Computed values

Crystal  Symmetry  Method  E_form [eV per atom]
AgBiO₂  P2₁/m  DFT (PBEsol)  -0.80